With r2SCAN, we obtain for ZrRhCu [#129] a magnetic moment of 0.00 μB/atom.
With r2SCAN, we obtain for NbRu [P4/mmm] a magnetic moment of 0.21 μB/atom.
Calculations on TiMo(PO₄)₃ [#161] with r2SCAN (remark: the magnetic order is undecided) yield a magnetic moment of 0.06 μB/atom.
With r²SCAN+rVV10, we obtain for CrSnSe₃ [#148] (remark: the magnetic order is undecided) a magnetic moment of 0.60 μB/atom.